| crystal | system | method | remark | result |
|---|---|---|---|---|
| H at an interstitial site in a-InGaZnO4 | 168-atom sample no. 3 | DFT-r2SCAN | a learned potential made the glass; not checked against measurements | mean ΔE over all O sites (reference: most stable form found), charge +1 0.99 eV; std. dev. of E over all O sites, charge state +1 0.38 eV |
| missing oxygen atom in amorphous In-Ga-Zn oxide with In, Ga and Zn in the atomic ratio 2:3:1 | 174-atom sample no. 5 | DFT-r2SCAN | a learned potential made the glass; not checked against measurements | ⟨E⟩ over all locally relaxed O sites minus E of the most stable configuration found, charge state +2 1.79 eV; spread (standard deviation) of the site energies over all O sites in charge state +2, each locally relaxed 0.89 eV |
| oxygen vacancy (V_O) in a-In2O3 | 180-atom sample no. 5 | DFT-r2SCAN | a learned potential made the glass; not checked against measurements | ⟨E⟩ over all locally relaxed O sites minus E of the most stable configuration found, charge state +2 1.29 eV; spread (standard deviation) of the site energies over all O sites in charge state +2, each locally relaxed 0.66 eV |
| H at an interstitial site in a-Ga2O3 | 180-atom sample no. 7 | DFT-r2SCAN | a learned potential made the glass; not checked against measurements | mean ΔE over all O sites (reference: most stable form found), charge +1 0.86 eV; std. dev. of E over all O sites, charge state +1 0.40 eV |
| interstitial H in amorphous In-Ga-Zn-O with an In:Ga:Zn atomic ratio of 1:1:4 | 156-atom sample no. 6 | DFT-r2SCAN | a learned potential made the glass; not checked against measurements | mean ΔE over all O sites (reference: most stable form found), charge +1 0.79 eV; std. dev. of E over all O sites, charge state +1 0.33 eV |
| missing oxygen atom in amorphous In-Ga-Zn oxide with In, Ga and Zn in the atomic ratio 2:1:2 | 161-atom sample no. 7 | DFT-r2SCAN | a learned potential made the glass; not checked against measurements | ⟨E⟩ over all locally relaxed O sites minus E of the most stable configuration found, charge state +2 1.51 eV; spread (standard deviation) of the site energies over all O sites in charge state +2, each locally relaxed 0.67 eV |
| interstitial H in amorphous In-Zn oxide (In:Zn = 5:1) | 174-atom sample no. 2 | DFT-r2SCAN | a learned potential made the glass; not checked against measurements | mean ΔE over all O sites (reference: most stable form found), charge +1 0.76 eV; std. dev. of E over all O sites, charge state +1 0.33 eV |
| interstitial H in amorphous In-Zn oxide (In:Zn = 1:1) | 162-atom sample no. 3 | DFT-r2SCAN | a learned potential made the glass; not checked against measurements | mean ΔE over all O sites (reference: most stable form found), charge +1 0.65 eV; std. dev. of E over all O sites, charge state +1 0.35 eV |
| oxygen vacancy in amorphous gallium–zinc oxide (Ga:Zn atomic ratio 1:2) | 156-atom sample no. 3 | DFT-r2SCAN | a learned potential made the glass; not checked against measurements | ⟨E⟩ over all locally relaxed O sites minus E of the most stable configuration found, charge state +2 1.56 eV; spread (standard deviation) of the site energies over all O sites in charge state +2, each locally relaxed 0.82 eV |
| H at an interstitial site in amorphous In-Ga oxide (In:Ga = 1:1 at. ratio) | 180-atom sample no. 1 | DFT-r2SCAN | a learned potential made the glass; not checked against measurements | mean ΔE over all O sites (reference: most stable form found), charge +1 0.95 eV; std. dev. of E over all O sites, charge state +1 0.44 eV |
| an O vacancy in amorphous In-Ga oxide (In:Ga = 1:5) | 180-atom sample no. 8 | DFT-r2SCAN | a learned potential made the glass; not checked against measurements | ⟨E⟩ over all locally relaxed O sites minus E of the most stable configuration found, charge state +2 1.82 eV; spread (standard deviation) of the site energies over all O sites in charge state +2, each locally relaxed 0.78 eV |
| H at an interstitial site in amorphous In-Ga oxide (In:Ga = 1:2 at. ratio) | 180-atom sample no. 8 | DFT-r2SCAN | a learned potential made the glass; not checked against measurements | mean ΔE over all O sites (reference: most stable form found), charge +1 1.02 eV; std. dev. of E over all O sites, charge state +1 0.41 eV |
| an O vacancy in amorphous In-Ga-Zn oxide (In:Ga:Zn = 4:2:3) | 168-atom sample no. 1 | DFT-r2SCAN | a learned potential made the glass; not checked against measurements | ⟨E⟩ over all locally relaxed O sites minus E of the most stable configuration found, charge state +2 1.34 eV; spread (standard deviation) of the site energies over all O sites in charge state +2, each locally relaxed 0.58 eV |
| missing oxygen atom in amorphous In-Ga-Zn oxide with In, Ga and Zn in the atomic ratio 10:1:1 | 177-atom sample no. 2 | DFT-r2SCAN | a learned potential made the glass; not checked against measurements | ⟨E⟩ over all locally relaxed O sites minus E of the most stable configuration found, charge state +2 1.39 eV; spread (standard deviation) of the site energies over all O sites in charge state +2, each locally relaxed 0.64 eV |
| interstitial H in amorphous In-W oxide (In:W = 14:1) | 156-atom sample no. 1 | DFT-r2SCAN | a learned potential made the glass; not checked against measurements | mean ΔE over all O sites (reference: most stable form found), charge +1 0.96 eV; std. dev. of E over all O sites, charge state +1 0.41 eV |
| interstitial H in amorphous In-Ga-Zn-O with an In:Ga:Zn atomic ratio of 1:1:2 | 162-atom sample no. 5 | DFT-r2SCAN | a learned potential made the glass; not checked against measurements | mean ΔE over all O sites (reference: most stable form found), charge +1 0.92 eV; std. dev. of E over all O sites, charge state +1 0.39 eV |
| missing oxygen atom in amorphous In-Ga-Zn oxide with In, Ga and Zn in the atomic ratio 3:1:1 | 168-atom sample no. 6 | DFT-r2SCAN | a learned potential made the glass; not checked against measurements | ⟨E⟩ over all locally relaxed O sites minus E of the most stable configuration found, charge state +2 1.67 eV; spread (standard deviation) of the site energies over all O sites in charge state +2, each locally relaxed 0.73 eV |
| missing oxygen atom in amorphous In-Ga-Zn oxide with In, Ga and Zn in the atomic ratio 3:1:2 | 168-atom sample no. 7 | DFT-r2SCAN | a learned potential made the glass; not checked against measurements | ⟨E⟩ over all locally relaxed O sites minus E of the most stable configuration found, charge state +2 1.62 eV; spread (standard deviation) of the site energies over all O sites in charge state +2, each locally relaxed 0.60 eV |
| H at an interstitial site in amorphous Ga-Zn oxide (Ga:Zn = 5:1 at. ratio) | 174-atom sample no. 6 | DFT-r2SCAN | a learned potential made the glass; not checked against measurements | mean ΔE over all O sites (reference: most stable form found), charge +1 1.37 eV; std. dev. of E over all O sites, charge state +1 0.41 eV |
| H at an interstitial site in amorphous Ga-Zn oxide (Ga:Zn = 1:1 at. ratio) | 162-atom sample no. 5 | DFT-r2SCAN | a learned potential made the glass; not checked against measurements | mean ΔE over all O sites (reference: most stable form found), charge +1 0.70 eV; std. dev. of E over all O sites, charge state +1 0.38 eV |
| an O vacancy in amorphous In-Ga-Zn oxide (In:Ga:Zn = 4:1:1) | 174-atom sample no. 7 | DFT-r2SCAN | a learned potential made the glass; not checked against measurements | ⟨E⟩ over all locally relaxed O sites minus E of the most stable configuration found, charge state +2 1.49 eV; spread (standard deviation) of the site energies over all O sites in charge state +2, each locally relaxed 0.69 eV |
| missing oxygen atom in amorphous In-Ga-Zn oxide with In, Ga and Zn in the atomic ratio 2:1:1 | 171-atom sample no. 4 | DFT-r2SCAN | a learned potential made the glass; not checked against measurements | ⟨E⟩ over all locally relaxed O sites minus E of the most stable configuration found, charge state +2 1.29 eV; spread (standard deviation) of the site energies over all O sites in charge state +2, each locally relaxed 0.61 eV |
| interstitial H in amorphous In-Ga oxide (In:Ga = 2:1) | 180-atom sample no. 4 | DFT-r2SCAN | a learned potential made the glass; not checked against measurements | mean ΔE over all O sites (reference: most stable form found), charge +1 0.88 eV; std. dev. of E over all O sites, charge state +1 0.43 eV |
| interstitial H in amorphous In-Ga-Zn-O with an In:Ga:Zn atomic ratio of 1:3:6 | 154-atom sample no. 5 | DFT-r2SCAN | a learned potential made the glass; not checked against measurements | mean ΔE over all O sites (reference: most stable form found), charge +1 0.78 eV; std. dev. of E over all O sites, charge state +1 0.36 eV |
| interstitial H in amorphous In-Ga-Zn-O with an In:Ga:Zn atomic ratio of 2:1:3 | 162-atom sample no. 6 | DFT-r2SCAN | a learned potential made the glass; not checked against measurements | mean ΔE over all O sites (reference: most stable form found), charge +1 1.06 eV; std. dev. of E over all O sites, charge state +1 0.38 eV |
| interstitial H in amorphous In-Ga-Zn-O with an In:Ga:Zn atomic ratio of 1:3:2 | 168-atom sample no. 4 | DFT-r2SCAN | a learned potential made the glass; not checked against measurements | mean ΔE over all O sites (reference: most stable form found), charge +1 0.95 eV; std. dev. of E over all O sites, charge state +1 0.42 eV |
| oxygen vacancy in amorphous indium–zinc oxide (In:Zn atomic ratio 1:5) | 150-atom sample no. 2 | DFT-r2SCAN | a learned potential made the glass; not checked against measurements | ⟨E⟩ over all locally relaxed O sites minus E of the most stable configuration found, charge state +2 2.07 eV; spread (standard deviation) of the site energies over all O sites in charge state +2, each locally relaxed 0.76 eV |
| an O vacancy in amorphous Ga-Zn oxide (Ga:Zn = 1:5) | 150-atom sample no. 2 | DFT-r2SCAN | a learned potential made the glass; not checked against measurements | ⟨E⟩ over all locally relaxed O sites minus E of the most stable configuration found, charge state +2 1.94 eV; spread (standard deviation) of the site energies over all O sites in charge state +2, each locally relaxed 0.72 eV |
| missing oxygen atom in amorphous In-Ga-Zn oxide with In, Ga and Zn in the atomic ratio 5:1:3 | 168-atom sample no. 4 | DFT-r2SCAN | a learned potential made the glass; not checked against measurements | ⟨E⟩ over all locally relaxed O sites minus E of the most stable configuration found, charge state +2 1.71 eV; spread (standard deviation) of the site energies over all O sites in charge state +2, each locally relaxed 0.74 eV |
| interstitial H in amorphous In-Ga-Zn-O with an In:Ga:Zn atomic ratio of 1:2:1 | 171-atom sample no. 5 | DFT-r2SCAN | a learned potential made the glass; not checked against measurements | mean ΔE over all O sites (reference: most stable form found), charge +1 0.66 eV; std. dev. of E over all O sites, charge state +1 0.32 eV |